First-principles data

Compound & Symmetry & Case & Functional & Remark & Result \\
\hline
Lu3NiGa2In3 & P-62m & - & OFR2 & - & density of states within about 0.2 eV of the Fermi level 0.268 states/eV per atom \\
ordered Ba0.25Ca0.75O & Pm-3m & - & HSE06 & - & bulk modulus 100 GPa \\
AgLuSe2 & P-42_1m & - & PET-OMat-S+D3(BJ) (machine-learned potential) & without LO-TO splitting & highest zone-center phonon frequency 202 cm-1 \\
O6Sb2Sn & C2/c & - & PBEsol & - & volume 12.7 Å³/atom \\
AsCaHMn & P4/nmm & - & PBEsol & - & formation energy -0.65 eV/atom \\
orthorhombic copper germanium selenide & - & +2.25% uniaxial strain along [010] & r²SCAN & - & density of states within about 0.2 eV of the Fermi level 0.125 states/eV per atom; energy relative to the unstrained cell 2.803 meV/atom; uniaxial stress, positive in tension 1.927 GPa \\
Fe7Mn & I4/mmm & +3.6% shear strain between [100] and [001] & MEAM (force field) & - & energy relative to the unstrained cell 5.520 meV/atom; shear stress 4.173 GPa \\
GaNiSe2 & Pmm2 & - & BLYP & - & density of states within about 0.4 eV of the Fermi level 0.663 states/eV per atom \\